Computed values

- LaYO2 (R-3m): DFT (PBEsol) (remark: without LO-TO splitting) highest optical phonon frequency at Γ 564 cm^-1
- ScSbSe (P4/nmm), (110) facet, 5.4 Å slab: hybrid DFT (HSE06) (remark: doubtful) work function φ 3.33 eV
- Ta$_6$WC$_7$ (C2/m): WC (remark: doubtful: it includes the strain energy of another functional's geometry) heat of formation -0.60 eV atom⁻¹
- Y$_2$ScZr$_3$N$_6$ (C2/m), neutral Vac$_\text{N}$ (site 2 of 2), supercell size: 36 atoms, reference: pure elements: hybrid DFT (HSE06) (remark: doubtful: it includes the strain energy of another functional's geometry) formation energy 3.77 eV